Simulation summary

Task: estimate the DFT (r2SCAN) result for substitutional Mn on the Ni site (Mn(Ni)) in monoclinic YRh2NiB (space group No. 10) (on 1 of 6 sublattice sites) (remark: doubtful: it includes the strain energy of another functional's geometry).
Answer: substitution energy E_sub 0.81 eV